With LDA, we obtain for Al2 As7 B2 In4 Sb1 (space group Amm2) an energy relative to the composition-weighted average of In2AlBSb4 and In2AlBAs4 in their Pmm2 forms of -9.004 meV/atom.